Task: estimate the PET-OMat-S (machine-learned potential) result for Ca2PtH4 in I4/mmm.
Answer: Hill shear modulus 32.43 GPa, Young's modulus (Voigt–Reuss–Hill average) 80.40 GPa, elastic stiffness constant C11 105.5 GPa, elastic stiffness constant C12 25.24 GPa, elastic stiffness constant C13 24.05 GPa and elastic stiffness constant C33 105.8 GPa

Task: estimate the MACE-MPA-0 (machine-learned potential) result for MoPd3Zn2 in P4/mmm.
Answer: Hill shear modulus 71.36 GPa, Young's modulus (Voigt–Reuss–Hill average) 187.3 GPa, elastic stiffness constant C11 278.8 GPa, elastic stiffness constant C12 107.4 GPa, elastic stiffness constant C13 131.5 GPa and elastic stiffness constant C33 208.2 GPa

Task: estimate the PET-OMat-S (machine-learned potential) result for Ga5AlSb6 in C222.
Answer: Hill shear modulus 30.33 GPa, Young's modulus (Voigt–Reuss–Hill average) 74.78 GPa, Hill-averaged Poisson ratio 0.233, Vickers hardness predicted by an empirical model 4.580 GPa, longitudinal wave velocity of the polycrystalline aggregate 4.135 km s⁻¹ and transverse sound velocity vt of the polycrystalline aggregate 2.441 km s⁻¹

Task: estimate the Stillinger-Weber (force field) result for ordered CdS0.6Te0.4 in C2.
Answer: Hill shear modulus 29.35 GPa, Young's modulus (Voigt–Reuss–Hill average) 74.09 GPa, Γ-point frequency of the computational cell's topmost phonon branch 364.6 cm^-1, Hill-averaged Poisson ratio 0.262, longitudinal wave velocity of the polycrystalline aggregate 4.112 km s⁻¹ and transverse sound velocity vt of the polycrystalline aggregate 2.336 km s⁻¹

Q: What does PET-OMat-S (machine-learned potential) give for Si13C in I-4m2?
A: The Hill shear modulus is 63.72 GPa, the Young's modulus (Voigt–Reuss–Hill average) is 156.1 GPa, the elastic stiffness constant C11 is 180.8 GPa, the elastic stiffness constant C12 is 39.78 GPa, the elastic stiffness constant C13 is 62.25 GPa and the elastic stiffness constant C33 is 161.4 GPa.

Q: What does PBEsol give for CuZnAlSe3 in Cm?
A: The Hill shear modulus is 28.80 GPa, the Young's modulus (Voigt–Reuss–Hill average) is 75.95 GPa, the Hill-averaged Poisson ratio is 0.318, the longitudinal wave velocity of the polycrystalline aggregate is 4.643 km s⁻¹ and the transverse sound velocity vt of the polycrystalline aggregate is 2.396 km s⁻¹.

Q: What does PBEsol give for Rb4AuBr3 in Cmmm?
A: The Hill shear modulus is 6.43 GPa, the Young's modulus (Voigt–Reuss–Hill average) is 16.58 GPa, the Hill-averaged Poisson ratio is 0.289, the longitudinal wave velocity of the polycrystalline aggregate is 2.325 km s⁻¹ and the transverse sound velocity vt of the polycrystalline aggregate is 1.266 km s⁻¹.

Task: estimate the PET-OMat-S (machine-learned potential) result for Y2LaNi in P4mm.
Answer: Hill shear modulus 15.41 GPa, Young's modulus (Voigt–Reuss–Hill average) 41.30 GPa, elastic stiffness constant C11 78.28 GPa, elastic stiffness constant C12 27.50 GPa, elastic stiffness constant C13 32.04 GPa and elastic stiffness constant C33 53.09 GPa